DFT results

GW (G0W0 from PBE) gives AlGaIn2S6 (R3) (at 1 gigapascals) a calculated VBM–CBM gap of 1.50 eV.
MACE-MPA-0+D3(BJ) (machine-learned potential) gives LiCaHGeO4 (P21) a lowest zone-center optical phonon frequency (negative if imaginary) of 116.6 1/cm.
PBE+D3 gives SnMgO2 (P4mm) (at 2 gigapascals) a calculated VBM–CBM gap of 1.14 eV.
GGA-PBEsol predicts that TiAl2SrO6 (P4/mmm) (remark: doubtful: it includes the strain energy of another functional's geometry) has an E_form of -2.67 eV/atom.